| Compound | Symmetry | Theory | Ca3SiO–Ca3GeO mixing energy (Imma endmembers as reference) [meV per atom] |
|---|---|---|---|
| ordered Ca3Si0.5Ge0.5O | #44 | DFT (PBEsol) | 0.032 |